Computed values

## Mg2V2IBr7 [#8]
rVV10 results
remark: not the ground state
directionally averaged hole effective mass (harmonic mean): 2.756 mₑ
Hill-averaged shear modulus GH: 11.96 GPa
VRH-averaged elastic modulus E: 30.56 GPa
highest phonon frequency at q = 0 for the cell used in the calculation: 265.2 cm-1
largest on-site spin moment: 2.655 μ_B
MgVI4–MgVBr4 mixing energy (P2/m endmembers as reference): 5.178 meV per atom

## Rb3AgI2 [#71]
LAK results
directionally averaged hole effective mass (harmonic mean): 1.878 mₑ

## Cu2ZrSe3 [#12]
r2SCAN+D3(BJ) results
directionally averaged hole effective mass (harmonic mean): 0.477 mₑ

## CaCu2SiS4 [#121]
DFT-LDA results
directionally averaged hole effective mass (harmonic mean): 0.701 mₑ
Hill-averaged shear modulus GH: 16.03 GPa
VRH-averaged elastic modulus E: 44.92 GPa
elastic tensor component C11: 119.1 GPa
elastic tensor component C12: 87.41 GPa

## Ba2BiNbO6 [C2/m]
TASK results
remark: doubtful
directionally averaged hole effective mass (harmonic mean): 0.380 mₑ

## Cd3Nb2O8 [C2/m]
DFT (PBEsol) results
directionally averaged hole effective mass (harmonic mean): 1.983 mₑ
Hill-averaged shear modulus GH: 33.19 GPa
VRH-averaged elastic modulus E: 90.18 GPa
Poisson's ratio (Voigt–Reuss–Hill average): 0.358
isotropic aggregate VP: 5.063 km s⁻¹

## KIrS2 [#156]
r2SCAN meta-GGA results
directionally averaged hole effective mass (harmonic mean): 1.013 mₑ

## CsHgInI6 [#149]
r2SCAN meta-GGA results
remark: doubtful
directionally averaged hole effective mass (harmonic mean): 3.467 mₑ

## Ag2Al2Se2TeS [#1]
mBEEF results
remark: doubtful
directionally averaged hole effective mass (harmonic mean): 0.550 mₑ

## Sr6Al4AsP7 [P1]
DFT (PBEsol) results
directionally averaged hole effective mass (harmonic mean): 0.358 mₑ
Hill-averaged shear modulus GH: 31.56 GPa
VRH-averaged elastic modulus E: 79.34 GPa
highest phonon frequency at q = 0 for the cell used in the calculation: 406.9 cm-1
Sr3Al2P4–Sr3Al2As4 mixing energy (C2/c endmembers as reference): -3.061 meV per atom
Poisson's ratio (Voigt–Reuss–Hill average): 0.257

## Ga2Al4AsSb5 [#156]
mBEEF results
directionally averaged hole effective mass (harmonic mean): 0.146 mₑ

## MgThI6 [#162]
r2SCAN+D3(BJ) results
directionally averaged hole effective mass (harmonic mean): 1.239 mₑ

## Pb2Zn2STe3 [Pm]
OFR2 results
directionally averaged hole effective mass (harmonic mean): 0.418 mₑ

## InAl3P2Sb2 [#115]
DFT (PBEsol) results
directionally averaged hole effective mass (harmonic mean): 0.201 mₑ
Hill-averaged shear modulus GH: 32.76 GPa
VRH-averaged elastic modulus E: 83.86 GPa
elastic tensor component C11: 114.8 GPa
elastic tensor component C12: 28.04 GPa

## CdZn6S7 [#160]
DFT (PBEsol) results
directionally averaged hole effective mass (harmonic mean): 0.555 mₑ
Hill-averaged shear modulus GH: 30.92 GPa
VRH-averaged elastic modulus E: 81.59 GPa
elastic tensor component C11: 123.1 GPa
elastic tensor component C12: 52.87 GPa

## Al3NPAs [#44]
DFT-LDA results
remark: doubtful
directionally averaged hole effective mass (harmonic mean): 0.328 mₑ

## CsScSe2 [#166]
DFT (PBEsol) results
directionally averaged hole effective mass (harmonic mean): 0.369 mₑ
Hill-averaged shear modulus GH: 25.63 GPa
VRH-averaged elastic modulus E: 64.02 GPa
elastic tensor component C11: 74.02 GPa
elastic tensor component C12: 21.78 GPa

## CsNaAsH [#156]
r2SCAN meta-GGA results
directionally averaged hole effective mass (harmonic mean): 1.323 mₑ

## LaPdAs [F-43m]
r2SCAN meta-GGA results
directionally averaged hole effective mass (harmonic mean): 0.181 mₑ

## ScAl4Sb5 [#82]
r2SCAN+SOC results
directionally averaged hole effective mass (harmonic mean): 0.448 mₑ

## MgBeSnPbP2As2 [P1]
HSE06 hybrid DFT results
directionally averaged hole effective mass (harmonic mean): 0.188 mₑ
MgBeSn2P2As2–MgBePb2P2As2 mixing energy (P1 endmembers as reference): -4.859 meV per atom

## Ba3Sc2Cu2O5Te2 [#139]
DFT (PBEsol) results
directionally averaged hole effective mass (harmonic mean): 0.474 mₑ

## Pb2BO3Br [P321]
DFT (PBEsol) results
directionally averaged hole effective mass (harmonic mean): 1.069 mₑ
Hill-averaged shear modulus GH: 15.18 GPa
VRH-averaged elastic modulus E: 39.46 GPa
elastic tensor component C11: 72.12 GPa
elastic tensor component C12: 41.52 GPa
elastic tensor component C13: 15.22 GPa

## Ag2B2Te3Se [C2]
DFT (PBEsol) results
directionally averaged hole effective mass (harmonic mean): 0.189 mₑ
Hill-averaged shear modulus GH: 23.59 GPa
VRH-averaged elastic modulus E: 62.79 GPa
highest phonon frequency at q = 0 for the cell used in the calculation: 556.4 cm-1
Poisson's ratio (Voigt–Reuss–Hill average): 0.331
isotropic aggregate VP: 3.762 km s⁻¹

## CuAgB2S4 [#82]
r2SCAN+D4 results
directionally averaged hole effective mass (harmonic mean): 0.830 mₑ
highest phonon frequency at q = 0 for the cell used in the calculation: 653.3 cm-1
CuBS2–AgBS2 mixing energy (I-42d endmembers as reference): 35.64 meV per atom

## Ba4Y3BiO10 [#1]
DFT (PBEsol) results
remark: doubtful
directionally averaged hole effective mass (harmonic mean): 3.214 mₑ

## Ga2S2Te [#9]
r2SCAN meta-GGA results
directionally averaged hole effective mass (harmonic mean): 0.671 mₑ

## NaCd2GaS4 [#121]
r2SCAN meta-GGA results
directionally averaged hole effective mass (harmonic mean): 0.514 mₑ

## Ga6Se5S [#156]
r2SCAN meta-GGA results
directionally averaged hole effective mass (harmonic mean): 0.347 mₑ

## Ag2AlBTeSe3 [#1]
DFT (PBEsol) results
remark: doubtful
directionally averaged hole effective mass (harmonic mean): 0.280 mₑ

## YLuSi2O7 [#5]
r2SCAN meta-GGA results
directionally averaged hole effective mass (harmonic mean): 2.554 mₑ
highest phonon frequency at q = 0 for the cell used in the calculation: 1088 cm-1
Y2Si2O7–Lu2Si2O7 mixing energy (C2/m endmembers as reference): -0.501 meV per atom

## KNO3 [R3m], -0.5% biaxial strain in the (10-10) plane
DFT (PBEsol) results
directionally averaged hole effective mass (harmonic mean): 3.364 mₑ
strain-induced change in total energy: 0.223 meV per atom
mean in-plane stress σ∥ (positive = tensile): -0.138 GPa